{"compound": "Al5InP4Sb2", "space_group": "No. 156", "method": "HSE06", "density of states N(E) averaged over approximately E_F ± 0.4 eV [states/eV per atom]": 0.049}
{"compound": "SnGe9", "space_group": "No. 119", "system": "point defect Al_Sn, 1/5 substitution", "method": "LDA", "density of states N(E) averaged over approximately E_F ± 0.4 eV [states/eV per atom]": 0.103}
{"compound": "InCuPd2", "space_group": "No. 156", "system": "point defect Li_Pd (next to 3 In and 9 Pd), doped with 5.56% lithium", "method": "PBEsol", "density of states N(E) averaged over approximately E_F ± 0.4 eV [states/eV per atom]": 0.535}
{"compound": "Cu2Au3Ge", "space_group": "No. 123", "system": "point defect As_Ge, 1/4 substitution", "method": "r²SCAN+SOC", "remark": "doubtful", "density of states N(E) averaged over approximately E_F ± 0.4 eV [states/eV per atom]": 0.333}
{"compound": "CrMo7N8", "space_group": "No. 156", "method": "PBEsol", "density of states N(E) averaged over approximately E_F ± 0.4 eV [states/eV per atom]": 0.434}
{"compound": "AlAgY", "space_group": "No. 157", "method": "MVS", "density of states N(E) averaged over approximately E_F ± 0.4 eV [states/eV per atom]": 0.506}
{"compound": "Ta3W3Mo", "space_group": "Cm", "system": "neutral Ta vacancy (site 3 of 3), 28-atom cell", "method": "LDA", "density of states N(E) averaged over approximately E_F ± 0.4 eV [states/eV per atom]": 0.717}
{"compound": "Sn2Zn2Ba3", "space_group": "No. 12", "system": "point defect Al_Zn, 1/8 substitution", "method": "r2SCAN", "density of states N(E) averaged over approximately E_F ± 0.4 eV [states/eV per atom]": 0.577}
{"compound": "PdPt6Ru", "space_group": "No. 123", "method": "HSEsol", "density of states N(E) averaged over approximately E_F ± 0.4 eV [states/eV per atom]": 1.006}
{"compound": "InSc2C", "space_group": "No. 166", "system": "point defect Sn_In, 1/7 substitution", "method": "LDA", "density of states N(E) averaged over approximately E_F ± 0.4 eV [states/eV per atom]": 0.552}
{"compound": "Al5Co", "space_group": "No. 164", "method": "r2SCAN", "density of states N(E) averaged over approximately E_F ± 0.4 eV [states/eV per atom]": 0.435, "spin polarisation in the vicinity of the Fermi level [%]": -21.56, "maximum atom-resolved spin moment [Bohr magnetons]": 0.989}
{"compound": "Ta2VTi2C5", "space_group": "No. 8", "method": "HSE06", "density of states N(E) averaged over approximately E_F ± 0.4 eV [states/eV per atom]": 0.254}